First-principles data

Formula; System; Functional; Remark; Result
B4 ZnO; Al_Zn-Cu_Zn, C1-symmetric defect with net charge 0; HSE06 at r2SCAN's lattice; the structure may be metastable in r2SCAN; mean distance from Al to 4 O neighbours (for the defect's Al) 1.784 Å
A-type La2O3; Al_La-F_O, q = +1, 6-coordinate O site, point group Cs; HSE06 at r2SCAN's lattice; -; "mean distance from Al to 4 O neighbours (for the defect's Al, 70-site cell, one k-point) 1.800 Å; bond length F-La (the shortest at the defect, 70-site cell, one k-point) 2.582 Å"